Simulation summary

crystal  space group  case  functional  remark  result
monoclinic PtPdTe₄  P2₁/c  -  DFT-PBEsol  -  energy of formation -0.3 eV per atom
monoclinic ordered W₀.₆Mo₀.₄  C2/m  (100)-oriented surface, 13.0 Å film  DFT-PBEsol  -  work function 4.4 eV
Bi₄Sb₂Te₉  -  Pb_Sb in a sheet, 1 in 4  DFT (r2SCAN)  doubtful: it includes the strain energy of another functional's geometry  substitution energy -0.2 eV
PbSnSSe  R3m  (11-20) surface, 6.3 Å film  DFT-PBEsol  -  surface energy 0.5 J/m²
LiZn  -  (001) film, about 7 Å thick  DFT (LDA)  doubtful  density of states within about 0.2 eV of the Fermi level 0.496 states/eV per atom
trigonal In₂GaAl₃N₆  P3m1  Ge_N (site 6 of 6), 1 in 18  MACE-MPA-0+D3(BJ) (machine-learned potential)  -  substitution energy 4.5 eV
trigonal Ga₅AlN₆  P31m  (101̄0)-oriented surface, 4.8 Å film  DFT-PBE  -  mean distance to the nearest neighbour 1.876 Å; distance between the film's outermost nuclei 3.289 Å; shortest distance between two atoms 1.855 Å
trigonal ordered In₀.₃₇₅Ga₀.₆₂₅N  P3m1  -  DFT-PBE  -  lattice constant a 3.351 Å; lattice constant c 21.97 Å
tetragonal ordered Hf₀.₅Ti₀.₅N  P4/mmm  neutral V_N (next to 2 Hf and 4 Ti), 32-atom cell  BLYP  -  density of states within about 0.4 eV of the Fermi level 0.405 states/eV per atom
orthorhombic BaCuF₄  Cmc2₁  (010)-oriented surface, 7.1 Å film  RPBE  doubtful  work function 5.9 eV
trigonal Ge₂SbGaTe₅  P3m1  neutral Ge_Ga, 36-atom cell  rev-vdW-DF2  -  density of states within about 0.4 eV of the Fermi level 0.354 states/eV per atom
monoclinic Hf₂TiS₆  C2/m  -  DFT (LDA)  -  volume 20 Å³ per atom
tetragonal Zr₂Si  I4/mcm  (101)-oriented surface, 8.2 Å film  DFT-PBEsol  -  surface energy 2.2 J/m²
α-TiNBr  Pmmn  sheet, 1 layer  RPBE  -  ionization potential 6.0 eV
Ru2Ni2Cu  C2/m  (001) surface, 10.8 Å film  DFT-PBEsol  -  mean distance to the nearest neighbour 2.463 Å; distance between the film's outermost nuclei 9.294 Å; shortest distance between two atoms 2.446 Å
BiSbSTe2  R3m  sheet, 3 layers  PBEsol+D3(BJ)  doubtful  ionization potential 3.9 eV